## cubic Mo₃Sb [No. 223]
GGA-PBEsol results
shear modulus μ: 102 GPa
elastic modulus (E): 267 GPa

## Ga4SbAs3 [P3m1]
r2SCAN+rVV10 results
shear modulus μ: 42 GPa
elastic modulus (E): 105 GPa

## orthorhombic Sn₈Pd₄Ni₄Zr₇Sc [No. 44]
r²SCAN results
shear modulus μ: 59 GPa
elastic modulus (E): 154 GPa

## orthorhombic Al₃FeSi₂(100) surface [No. 60], NSP calculation
r²SCAN results
work function φ: 4.62 eV